Simulation summary

the Si-terminated TaSi₂(101̄2) surface with one Si atom at 0.4 Å depth replaced by Zr was studied in rev-vdW-DF2, where its vertical offset of Zr above the highest atoms of the clean substrate equals 0.09 angstrom, its Zr offset from the lattice site equals 0.48 angstrom, its d_min(Zr–Si) equals 2.74 angstrom, its d_min(Zr–Ta) equals 2.84 angstrom, its Bader effective charge of Zr equals 0.93 e and its maximum displacement of the host atoms equals 0.22 angstrom.
a single Zr-for-Nb substitution 3.3 Å under the terminating Si plane of NbSi₂(101̄2) was studied in rev-vdW-DF2, where its vertical offset of Zr above the highest atoms of the clean substrate equals -3.10 angstrom, its Zr offset from the lattice site equals 0.18 angstrom, its d_min(Zr–Si) equals 2.67 angstrom, its d_min(Zr–Nb) equals 3.15 angstrom, its Bader effective charge of Zr equals 1.23 e and its maximum displacement of the host atoms equals 0.75 angstrom.